According to transition-state theory on r2SCAN+rVV10, the reaction [C2H3O2]* + Ru(EtCp)(NC4H4) → EtCp* + [C2H3O2]Ru(NC4H4)* (Ru(EtCp)(NC4H4) = (ethylcyclopentadienyl)(pyrrolyl)ruthenium) at a full inhibitor layer of acetic acid (bound by AcOH → C2H3O2* + ½ H2; 7.6 per nm²), less one molecule per cell, on bare Ru(0001) slab (1.57 nm² supercell, gas pressure 10 Pa) (remark: not checked against measurements; from a constrained structure, not a true saddle; with estimated vibrations) has a log10 of the frequency factor for reaction of the adsorbed molecule in s⁻¹ at 250 °C of 12.9 and a lg(k/s⁻¹) for the reaction starting from the adsorbed state, 250 °C of -33.6.
At the HSE06 + Boltzmann transport with a constant relaxation time level, CsCl-type HfRh (r²SCAN geometry) (remark: the same calculation in r2SCAN missed its lab check on Hall coefficients for a constant mean free path; the lattice has imaginary phonons at 295 K in one or more functionals) shows an initial slope dρ_H/dB of the ordinary Hall resistivity at 295 K (negative if electron-like) of -0.466 ×10⁻¹⁰ m³/C.
At the rev-vdW-DF2 level, dicobalt hexacarbonyl tert-butylacetylene adsorbed on bare W(110) (molecularly adsorbed at 0.67 per nm²) (remark: partly dissociated, with a bond stretched by over 18%) shows a shortest C-W bond length between adsorbate and surface of 2.10 Å.
According to r2SCAN+rVV10, tetragonal ZrO2:Al,Ta (P42/nmc, 3.12% Al and 3.12% Ta relative to all cations) (zero stress, one Zr30AlTaO64 special quasirandom structure (SQS)) (remark: this method missed its lab check) has an average clamped static dielectric constant of 53.9, a minimum principal static dielectric constant (clamped, constant strain) of 18.6, an intermediate principal value of the clamped static dielectric tensor of 67.0 and a largest principal static dielectric constant at fixed strain of 76.2.
According to rev-vdW-DF2, the reaction AlCl* → Al* + Cl* on Rh(111) (remark: this method missed its lab check) has a reaction barrier measured from the adsorbed reactant of 0.90 eV and an E_TS relative to the gas-phase reactant of -2.43 eV.
According to HSE06 (relaxed in HSE06) + transition-state theory with r2SCAN prefactors, interstitial hydrogen in amorphous indium gallium zinc oxide (In:Ga:Zn = 5:1:6) (N = 162 atoms, sample 6) (remark: a learned potential made the glass; the activation energy is too high, to judge by measurements) has a log10 diffusion coefficient (cm²/s) of the defect with charge +1 at T = 100 °C of -15.8, a log10 diffusion coefficient (cm²/s) of the defect with charge +1 at T = 200 °C of -12.6, a log10 diffusion coefficient (cm²/s) of the defect with charge +1 at T = 300 °C of -10.6 and a log10 diffusion coefficient (cm²/s) of the defect with charge +1 at T = 400 °C of -9.2.
According to r2SCAN meta-GGA, an O atom (bonded to 1 In, 1 Ga and 1 Zn; 3.96 Å from the defect) at interstitial H (charge -1; as H on metal; nearest metals Zn at 1.7 Å, Zn at 1.8 Å, Ga at 3.0 Å, Ga at 3.0 Å and Zn at 3.2 Å) in amorphous form of InGaZnO4 (remark: such values missed their lab check; a learned potential made the glass; usually not the lowest form at this charge) has a ¹⁷O quadrupolar coupling constant C_Q of 3.37 MHz and an electric field gradient asymmetry parameter of 0.37.
At the scalar-relativistic r2SCAN level, an isolated pair of neutral Be and Sn atoms (lowest electronic state found, positive if the Sn end is positive) shows a dipole moment at R = 0.4 Å of -0.11 D, a dipole moment at R = 0.45 Å of -0.28 D, a dipole moment at R = 0.5 Å of -0.67 D, a dipole moment at R = 0.6 Å of -0.96 D, a dipole moment at R = 0.7 Å of 0.47 D and a dipole moment at R = 0.8 Å of 0.31 D.